At the r2SCAN level, the point defect C$_\text{N}$ in Ca$_2$CoNiN$_2$ [P4$_2$/mnm] (1 out of 8) shows a N(E) within ~0.4 eV of E$_F$ of 0.338 states/eV per atom, a spin polarization around the Fermi energy of 33.67 %, a net spin magnetisation per cell of 3.009 μ_B and a largest local spin magnetic moment μ$_{spin}$ of 1.255 μ_B. According to MS1, HfTiZnGa [I$\bar{4}$m2] has a N(E) within ~0.4 eV of E$_F$ of 0.724 states/eV per atom. According to HSE06, the point defect Te$_\text{Se}$ in ordered PbS$_{0.75}$Se$_{0.25}$ [Pmmm] (1 out of 4) has a theoretical largest energy gap near the Fermi level of 0.831 eV and a theoretical gap between the highest occupied and lowest unoccupied levels of 0.831 eV. At the r2SCAN level, a neutral Al vacancy (6-fold site) in La3NiAl5 [P31m] (27-atom cell) shows an average outward displacement of the defect's nearest neighbors of 0.172 Å and a largest displacement of a host atom of 0.325 Å. According to r2SCAN, the point defect Va$_\text{Zr}$ (q = 0) (site 1 of 2) in Zr$_2$MoN$_3$ [C2/m] (36-atom host supercell, chemical potentials taken from the elemental phases) has an energy of formation of 3.84 eV. At the PET-OMat-S (machine-learned potential) level, PdNi$_3$ [C2/m] (remark: without LO-TO splitting) shows a top zone-centre optical mode of 277 cm-1. According to N12, a film with its surfaces parallel to the (110) planes of KNa$_2$Sb (thickness ~8 Å, Li replacing the outermost Na atoms) has a valence band maximum below the vacuum level of 3.12 eV. According to r2SCAN, full-Heusler HfPd$_2$Sn has a N(E) within ~0.4 eV of E$_F$ of 0.375 states/eV per atom. At the r2SCAN level, Ba3LaO4 [I4/mmm] shows an a-axis length of 5.418 Å, a length of lattice vector c of 10.92 Å, a volumetric mass density of 6.370 g cm⁻³, an average nearest-neighbor distance of 2.603 Å and a minimum distance between any two atoms of 2.413 Å. At the LDA level, the point defect Ga$_\text{Ge}$ (site 2 of 3) in Ge$_3$Zr$_2$TiO$_9$ [P3] (1 out of 9) shows a theoretical gap between the highest occupied and lowest unoccupied levels of 0.371 eV. According to HSE06, the point defect W$_\text{Zn}$ (site 2 of 3) in Zn$_3$Mo$_2$O$_9$ [P2$_1$/m] (1 out of 6) has a theoretical largest energy gap near the Fermi level of 2.253 eV, a theoretical gap between the highest occupied and lowest unoccupied levels of 0.978 eV, a net spin magnetisation per cell of 3.999 μ_B and a largest local spin magnetic moment μ$_{spin}$ of 1.815 μ_B. At the HSE06 level, HfTaNb4N6 [P-6m2] shows a ΔH$_f$ of -1.31 eV per atom.